Calculated properties

interfacial N dangling bond backed by two Si and one Ga, with F added, in Si3N4 on the polar faces of Al0.25Ga0.75N, d = 1.1 Å into a-Si3N4 from the metal-polar (0001) Al0.25Ga0.75N interface (#1); HSE06 (remark: one site in one model; the site was built around H, so may be tight; a lower structure may be missing; the passivant also bonds to other atoms; not checked against measurements); binding energy of F referenced to interstitial F (4.7 Å into the amorphous Si3N4), Fermi energy at the VBM of Al0.25Ga0.75N, positive = bound -0.47 eV